GGA-PBEsol gives C atom migration along the coincidence-matched Rh(111)/TiN(111) heterointerface with N-terminated TiN (matched at 16:13 surface cells, rotated by 13.9°, TiN strained by -0.4% and -0.4%) (remark: the same calculation in r2SCAN missed its lab check; an idealized interface) a substitutional carbon energy relative to the most stable carbon state there of 0.24 eV and an excess energy of C on an interstitial site over the most favorable C configuration there of 0.00 eV.

r2SCAN+rVV10//rev-vdW-DF2 gives CH3CH2OH on EtCp-precovered Ru(0001) (1.9 EtCp/nm²) (1.59 nm² cell) (remark: the same calculation in rev-vdW-DF2 missed its lab check on clean surfaces) a ΔE_ads (negative for stable adsorption) of -0.84 eV.

r2SCAN+rVV10//rev-vdW-DF2 gives Ta(CH3)2(NH2)Cl2* + H* → Ta(CH3)(NH2)Cl2* + CH4* on the N-terminated ε-TaN(10-11) surface (remark: the same calculation in rev-vdW-DF2 missed its lab check) an activation energy relative to the separately adsorbed reactants of 1.48 eV.

r2SCAN+rVV10 predicts that an isolated MgO(100) slab of 8 cation planes built from the B1 (Fm-3m) phase (2×2 cell, with 1 × (O replaced by 2 F) on each face per 35 Å² cell) (remark: not checked against measurements) has an average nearest-neighbour bond length in cation plane 1 counted inwards from the surface (mean of upper and lower faces) of 2.095 Å, an average nearest-neighbour bond length in cation plane 2 counted inwards from the surface (mean of upper and lower faces) of 2.088 Å, an average nearest-neighbour bond length in cation plane 3 counted inwards from the surface (mean of upper and lower faces) of 2.096 Å and an average nearest-neighbour bond length in cation plane 4 counted inwards from the surface (mean of upper and lower faces) of 2.094 Å.

transition-state theory with Eckart tunneling on r2SCAN-D4//ωB97X-D3(BJ) gives the reaction of SiH2I2 with HI to form SiHI3 and H2 in the gas phase (remark: the same calculation in ωB97M-V missed its lab check on rates) a log₁₀ of the second-order rate constant (cm³ molecule⁻¹ s⁻¹) in the infinite-pressure limit at 100 °C of -32.4, a log₁₀ of the second-order rate constant (cm³ molecule⁻¹ s⁻¹) in the infinite-pressure limit at 200 °C of -28.3, a log₁₀ of the second-order rate constant (cm³ molecule⁻¹ s⁻¹) in the infinite-pressure limit at 300 °C of -25.6 and a log₁₀ of the second-order rate constant (cm³ molecule⁻¹ s⁻¹) in the infinite-pressure limit at 400 °C of -23.6.

r2SCAN meta-GGA predicts that an O atom (bonded to 4 In; 2.72 Å from the defect) at an O vacancy holding one H (charge +1; as H on metal; the missing O was bonded to 2 In, 1 Ga and 1 Zn; nearest metals Ga at 1.9 Å, In at 2.4 Å, In at 2.5 Å, Zn at 2.6 Å and In at 3.4 Å) in amorphous In-Ga-Zn oxide (In:Ga:Zn = 3:1:1) (remark: such values missed their lab check; a learned potential made the glass) has a C_Q(¹⁷O) of 5.81 MHz and an asymmetry ηQ of the quadrupole coupling tensor of 0.13.

one-shot HSE06 on r2SCAN+rVV10 orbitals and geometries predicts that a vacuum-separated HfO2 (101) slab containing 8 cation planes and constructed from the nonpolar orthorhombic structure (space group Pbcn) (indexed on a 4.9 × 5.7 × 5.2 Å cell, bare) (remark: not checked against measurements) has a surface energy (mean of both faces) of 1.64 J/m^2, an energy above the bulk monoclinic (P21/c) polymorph of 587.4 meV per cation and an E(parent bulk) − E(monoclinic P21/c bulk) of 65.4 meV per cation.

r2SCAN+rVV10 predicts that one CO2 molecule in hydrogenated amorphous silicon carbonitride (SiCN:H) with 39% H (modelled as Si36N22C28H54) (at one cell's lowest site, centred 2.77 Å from the nearest atom of the undisturbed glass, closest contact O to H 2.52 Å, at rest) (remark: the glass is a bond-switching model; for the intact gas, which may also react with the glass) has a harmonic vibrational frequency of the guest's highest mode with the glass atoms frozen of 2400 cm^-1, a harmonic wavenumber ν̃ of the 2nd highest guest mode in a rigid glass matrix of 1350 cm^-1, an ω_harm of the guest (3rd highest mode, fixed host) of 640 cm^-1, a guest harm. vib. freq. (4th highest, glass fixed) of 630 cm^-1, a guest harm. vib. freq. (5th highest, glass fixed) of 100 cm^-1 and a guest harm. vib. freq. (6th highest, glass fixed) of 80 cm^-1.

r2SCAN meta-GGA predicts that Ru substituting for Al at the coincidence interface of RuAl(110) with Ti-terminated TiN(111) (substituting for Al 1.3 Å from the interface plane, one antisite atom per 1.64 nm², matched at 13:21 surface cells, rotated by 11.3°, TiN strained by 1.7% and -1.2%) (remark: not checked against measurements; an idealized interface, with no sites tried inside the TiN) has a solute binding energy relative to a substitutional site in bulk RuAl, negative if bound of -0.14 eV.

HSE06 ΔSCF on r2SCAN+rVV10 geometries gives an N atom (in C4H12N2Si; bonded to 2 C and Si) of the adsorbed product of the step O-SiH(NMe2)2* + H → O-Si(NMe2)2* + H2 (earlier: SiH(NMe2)3 binds at O-H and loses NMe2 as HNMe2) on (101)-oriented α-cristobalite SiO2 with a single-silanol surface concentration of 4.9 × 10¹⁴ cm⁻² (coverage 0.61 per nm²) (remark: its lab check passed, but had no case like this; the product may have lower forms) a N 1s core-electron binding energy (CEBE) from the adsorbate-free substrate's vacuum level on a scale anchored to one measured line of 404.16 eV.

r2SCAN+rVV10 gives Gd substituting for Hf at the 180° domain wall on (010) in ferroelectric orthorhombic (Pca2_1) Hf0.5Zr0.5O2 (with the tetragonal pattern reversed and the polar layers in register, which is locally Pbca, cations ordered in planes that alternate along c, charge -1, defect at (0, 0, 0) of the non-polar parent's cell, one defect per 53 Å² of wall) a minimum bond length at Gd in the minimum-energy configuration at the domain wall of 2.19 Å, a net atomic charge of Gd from Bader analysis, most stable site at the DW of 2.20 e, a distance from Gd to its nearest bonded neighbour in the preferred domain of 2.18 Å and a Bader charge of Gd in its preferred domain of 2.20 e.

r2SCAN+rVV10 predicts that the reaction Ge-S + HF → Ge-F + H-S of one molecule with one Ge-S bond in amorphous GeS2 (at one 2.23 Å bond picked as typical, with the attacked Ge bonded to 4 S, and the leaving S to 2 Ge at an angle of 109° to the bond) (remark: barely checked against measurements; a learned potential made the glass; probably about 0.2 eV too low, to judge by coupled cluster on molecules) has a TS energy (relative to the isolated molecule and bare glass) of 0.91 eV and an energy barrier relative to the most stable pre-reaction complex at the bond of 0.94 eV.

transition-state theory on rev-vdW-DF2//r2SCAN+rVV10 predicts that the reaction GeH3SiH3(g) → GeH3* + SiH3* (dissociative adsorption) at two neighbouring rebonded atoms at a step's foot (bare Si and bare Si) on otherwise H-covered Si(001)-2×1 with rebonded SB steps (4.73 nm² cell) (remark: r2SCAN+rVV10 missed its lab check on barriers) has a common logarithm of the barrier-crossing frequency per free site, in s⁻¹, from the gas at 1 Torr and 400 °C of 4.2, a common logarithm of the barrier-crossing frequency per free site, in s⁻¹, from the gas at 1 Torr and 600 °C of 3.6, a common logarithm of the barrier-crossing frequency per free site, in s⁻¹, from the gas at 1 Torr and 800 °C of 3.2, a common logarithm of the barrier-crossing frequency per free site, in s⁻¹, from the gas at 1 Torr and 1000 °C of 3.0, a lg(k/s⁻¹), adsorbed state → TS, at 400 °C of 10.6 and a lg(k/s⁻¹), adsorbed state → TS, at 600 °C of 11.0.

r2SCAN meta-GGA predicts that As on N's site next to interstitial H in wurtzite GaN in P63mc (charge +1, Cs symmetry, atom: the defect's H, with 1 N and 1 Ga as neighbours) has a valence angle ∠(N–H–Ga) of 121 deg.

HSE06 ΔSCF on r2SCAN+rVV10 geometries gives a surface Zn atom (bonded to H and 3 O; 1.4 Å below the adsorbate-free surface's top heavy atom) beside reacted SiH3(NiPr2) (split into C6H16NSi (on Ga and O) and H (on Zn)) on bare amorphous InGaZnO4 (coverage 0.86 per nm²) (remark: its lab check passed, but had no case like this; one small patch, and a learned potential made the glass; its calibration, in a metal, may not carry over; other products may be lower) a Zn 2p3/2 core-electron binding energy (CEBE) from the adsorbate-free substrate's vacuum level on a scale anchored to one measured line of 1026.98 eV.

r2SCAN meta-GGA predicts that Hf migration by the interstitial mechanism in CuAu-I ordered InGaAs2 in P-4m2 (an ordered alloy, path: the lowest for long-range travel within one plane, charge +2) (remark: a rival form or path lies close; not checked against measurements) has a migration volume (positive if pressure raises the barrier) of -7.6 Å³, a strain derivative of the migration barrier for biaxial strain in the (001) plane (tensile positive) of 52 meV/%, a (∂Em/∂ε)_min over orientations, uniaxial stress along [100] in the tetragonal setting, tension positive of 13 meV/% and a maximum strain derivative of the migration barrier over orientations, for tensile strain under uniaxial stress along [100] of the tetragonal cell of 38 meV/%.

ωB97M-V/SMD//B3LYP-D4 predicts that In(OH)2(H2O)–AsH2 in an aqueous environment (before any attack on the bond shown by the dash) has a WBI of the In–As bond to the leaving group of 0.94, a partial charge on the central In from IAO population analysis of 1.33 e, a partial charge on the leaving arsenic from intrinsic atomic orbital analysis of -0.16 e, an ε_HOMO of -8.872 eV and an ε_LUMO (orbital may be diffuse) of 0.272 eV.

r2SCAN meta-GGA predicts that interstitial H in WC in P-6m2 (most stable site, H next to 3 W and 6 C) has an energy quantum of the softest of the three localised hydrogen vibrations with the host held fixed of 54 meV, a H LVM energy (middle of 3 modes, fixed host) of 255 meV and a vibrational quantum hν of H in a rigid host (stiffest of three modes) of 255 meV.

HSE06 hybrid DFT gives a Ge-for-Ga substitution in monoclinic Ga2O3 (in its lowest form at each charge) (remark: not checked against measurements) a change in defect formation energy at -1.5% volumetric strain under hydrostatic deformation, charge state +1, Fermi level at the VBM of -14 meV, a change in defect formation energy at +1.5% volumetric strain under hydrostatic deformation, charge state +1, Fermi level at the VBM of 13 meV, a formation energy at -2% (001) biaxial strain relative to the unstrained crystal, charge state +1, Fermi level at the valence band maximum of -20 meV, a formation energy at +2% (001) biaxial strain relative to the unstrained crystal, charge state +1, Fermi level at the valence band maximum of 114 meV, a formation energy relative to the unstrained crystal at -1% strain under [100] uniaxial stress, charge +1, Fermi energy at the valence band edge of 0 meV and a formation energy relative to the unstrained crystal at +1% strain under [100] uniaxial stress, charge +1, Fermi energy at the valence band edge of 1 meV.

GGA-PBEsol predicts that β1-NiZn (remark: not checked against measurements) has a (ħω_p,a)² of 30.1 eV² and a ħ²ω_p² (Drude, E ∥ c) of 62.9 eV².

GGA-PBEsol predicts that an adsorbed copper cluster of 2 atoms on clean TaC(100) (lowest form found, unreacted with the surface) (remark: the same calculation in r2SCAN+rVV10 missed its lab check) has a −E_form per atom of the adsorbed cluster, relative to isolated adatoms (positive = stable) of 0.53 eV, a dissociation energy for loss of one atom as an isolated adatom of 1.07 eV, an excess energy per atom relative to the bulk metal of 0.93 eV and a binding energy per atom relative to free atoms (positive = bound) of 3.14 eV.

transition-state theory on r2SCAN+rVV10 predicts that the reaction Si-CH3 + HCl → Si-Cl + CH4 of one molecule with one Si-CH3 bond in porous OSG low-k dielectric (SiCOH) with Si:CH3 = 3:2 (represented by Si27C18O45H54) (at one 1.84 Å bond picked as typical, with the attacked Si bonded to 3 O and 1 C, and the leaving C to 3 H and 1 Si at angles of 111°, 111° and 112° to the bond) (remark: not checked against measurements; the glass is a bond-switching model; may be several orders of magnitude too high; no tunnelling or back reaction) has a lg k at 25 °C (rate constant k in s⁻¹, reactant molecule already beside the bond) of -21.3 and a lg r at 25 °C (reaction frequency r per bond in s⁻¹, gas uptake equilibrated at 1 bar) of -23.4.

transition-state theory on optB88-vdW//r2SCAN+rVV10 gives Mo(CO)6 adsorbed on a full inhibitor layer of benzotriazole (bound by benzotriazole + OH* → C6H4N3* + H2O; 3.6 per nm²) on amorphous Al2O3 with 7.2 OH per 100 Å² of surface (1.11 nm² cell, gas at 10 Pa) (remark: not checked against measurements; one patch of a glass that a learned potential made; the slab has a lower form; with estimated vibrations) a log10 of the equilibrium site occupancy (fraction of sites) by the intact molecule at 250 °C, neglecting reactions of -6.1.

r2SCAN+rVV10//PBE0-D3(BJ) predicts that the gas-phase reaction Al(CH3CH(CH2)CH3)2Cl → AlH(CH3CH(CH2)CH3)Cl + CH3C(CH2)CH3 (remark: the same calculation in ωB97M-V missed its lab check on main-group barriers; the saddle lies below the separated products) has a one-step enthalpy of activation, 298 K of 91.0 kJ mol⁻¹.

transition-state theory on r2SCAN+rVV10 predicts that a Ru monomer at a close-packed step on W(110) (remark: this method missed its lab check on barriers; the slab's magnetism may be an artefact) has a hop frequency per pathway for crossing the descending step at 25 °C of 3.6e-14 s⁻¹, a hop frequency per pathway for crossing the descending step at 100 °C of 5.5e-09 s⁻¹, a hop frequency per pathway for crossing the descending step at 250 °C of 0.0044 s⁻¹ and a hop frequency per pathway for crossing the descending step at 400 °C of 8.4 s⁻¹.

PBEsol ΔSCF on r2SCAN+rVV10 geometries gives a Zn atom (in CH3Zn; bonded to C, and to 3 Ir of the surface) of reacted ZnMe2 (split into CH3Zn (on Ir) and CH3 (on Ir)) on bare Ir(111) surface (coverage 0.98 per nm²) (remark: its lab check passed, but had no case like this; its calibration, in a metal, may not carry over; other products may be lower) a Zn 2p3/2 binding energy (referenced to the Fermi level, calibrated to one measured line) of 1020.78 eV.

r2SCAN+rVV10//rev-vdW-DF2 gives WOCl4 in I4 (remark: not checked against measurements; has imaginary modes) a ΔGf at 200 °C (harmonic phonons) relative to solid W, O2(g) at 1 bar and Cl2(g) at 1 bar of -1.103 eV per atom, a ΔGf at 300 °C (harmonic phonons) relative to solid W, O2(g) at 1 bar and Cl2(g) at 1 bar of -1.038 eV per atom and a ΔGf at 400 °C (harmonic phonons) relative to solid W, O2(g) at 1 bar and Cl2(g) at 1 bar of -0.974 eV per atom.

r2SCAN meta-GGA predicts that Cl substituting for Mo at the coincidence interface of tetragonal MoSi2(110) with Ta-terminated WC-type TaN(0001) (substituting on the most open Mo site, one solute atom per 0.71 nm², matched at 4:9 surface cells, rotated by 0.1°, TaN strained by 2.8% and 2.5%) (remark: not checked against measurements; an idealized interface, with no sites tried inside the TaN) has a solute binding energy relative to a substitutional site in bulk MoSi2, negative if bound of -3.31 eV.

HSE06 on r2SCAN+rVV10 geometries predicts that layered hexagonal (held flat) ZnO with Mg on 16.7% of the cation sites (clamped to the wurtzite phase's (0001) plane at 0% biaxial strain, one quasi-random Zn40Mg8O48 cell) (remark: not checked against measurements) has an energy relative to the wz film of 260.6 meV per formula unit.

transition-state theory on CCSD(T)//PBE0-D3(BJ) predicts that the gas-phase reaction ReF6 + H2O → ReF5(OH) + HF (remark: not checked against measurements; spin-orbit coupling is treated only roughly; the barrier from the reactants' complex may be much higher) has a common logarithm of the pseudo-unimolecular rate constant in s⁻¹ at 200 °C with the co-reactant at 100 Pa of -5.3, a common logarithm of the pseudo-unimolecular rate constant in s⁻¹ at 300 °C with the co-reactant at 100 Pa of -4.0 and a common logarithm of the pseudo-unimolecular rate constant in s⁻¹ at 400 °C with the co-reactant at 100 Pa of -3.0.

harmonic transition-state theory on optB88-vdW//rev-vdW-DF2 gives the reaction CHNH2* → CHNH* + H* on Co/Si-terminated CoSi(100) (remark: the same calculation in rev-vdW-DF2 missed its lab check on barriers) a log10 of the forward rate constant in s⁻¹ at 200 °C of 3.2, a log10 of the forward rate constant in s⁻¹ at 300 °C of 5.0, a log10 of the forward rate constant in s⁻¹ at 400 °C of 6.2 and a lg(k_rev/s⁻¹) at 300 °C, site-normalised, unit coverages of 5.0.

DD-RSH-CAM gives an In-for-Nb substitution in B-Nb2O5 a minimum In–O interatomic distance in charge state 0 of 2.00 Å, an off-centre displacement of the In atom at charge 0 of 0.26 Å, a minimum In–O interatomic distance in charge state -1 of 2.08 Å, an off-centre displacement of the In atom at charge -1 of 0.17 Å, a minimum In–O interatomic distance in charge state -2 of 2.05 Å and an off-centre displacement of the In atom at charge -2 of 0.09 Å.